Computed values

CoPtNi in P4/nmm, (100) slab, d_slab = 3.9 Å; DFT-PBEsol; surface energy: 2.5 J m-2
Hf2TiVO8 in Cm, N_{O} defect (next to 1 Hf, 1 Ti and 1 V), doped with 12.5% nitrogen; DFT-PBEsol; net μ_spin per cell: 0.000 μ_B
ordered Ta0.25Nb0.75As0.5P0.5 in Cm, S_{P} defect (next to 6 Nb), doped with 16.7% sulfur; DFT-PBEsol; lattice parameter a: 11.95 Å; lattice constant b: 3.348 Å; lattice constant c: 6.791 Å; doped-site bond distance d_avg, averaged over the 6 nearest neighbours: 2.525 Å; atomic volume change ΔΩ/Ω0: -0.227 %
Ge3SnSi2N8 in Pm; DFT-PBEsol; GH: 64.72 GPa; VRH-averaged elastic modulus E: 173.7 GPa; frequency of the highest optical mode at Γ in the computed cell: 974.7 1/cm
ordered Si0.5Ge0.5 in Amm2, (010) slab, 13.9 Å layer with hydrogen surface passivation; hybrid DFT (HSE06); EA: 3.3 eV
CSi3 in Pm, Al substituting for Si (site 9 of 9), 1 in 18; MACE-MPA-0 (machine-learned potential); substitution energy: -0.3 eV
SnBiSbTe4 in C2/m; DFT (r2SCAN); effective mass of electrons: 0.16 mₑ
ferroelectric lithium tantalate in R3c, (11-20) slab, d_slab = 5.1 Å; DFT-PBE; valence band maximum below the vacuum level: 6.3 eV